DFT results

monoclinic HfO2, nitrogen substitutional on oxygen, threefold O site, charge +4, 1 unpaired electron, N relaxed off the site, like an interstitial beside a vacancy by HSE06 => 2nd shortest N–Hf distance, counting neighbors of N and of its unrelaxed position 2.51 Å, N–Hf stretching force constant for the 2nd nearest Hf atom among the neighbors of N and of its initial site 1.1 eV/Å², N–O distance for the 3rd nearest O atom among the neighbors of N and of its initial site 2.54 Å, N–O stretching force constant for the 3rd nearest O among the neighbors of N and of its initial site 1.8 eV/Å², N–Hf distance for the 3rd nearest Hf atom among the neighbors of N and of its initial site 2.76 Å, N–Hf stretching force constant for the 3rd nearest Hf among the neighbors of N and of its initial site 3.3 eV/Å²